1. otherwise clean Ge(001)-(2×1) surface, reaction PHC(CH3)3* → PC(CH3)3* + H* (decomposition of an adsorbed fragment; the group's H moves to a surface Ge atom that is bonded to its site, and its P atom bonds to a surface Ge atom that is bonded to its site) at neighbouring atoms of two dimers in one row (Ge-PHC(CH3)3 and Ge-H), 2.56 nm² cell: r²SCAN+rVV10 H-Ge distance at the transition state (a bond that the reaction forms) 1.63 Å, P-Ge distance at the transition state (a bond that the reaction forms) 2.63 Å, P-H distance at the transition state (a bond that the reaction breaks) 1.97 Å, lower bound on the transition state's imaginary frequency 545 cm-1